DFT results

Calculations on the Mg-Pd-Al compound Mg5PdAl (space group P4/mmm, tetragonal) with r2SCAN yield a mean density of states in a window of roughly ±0.2 eV centred on EF of 0.316 states/eV per atom.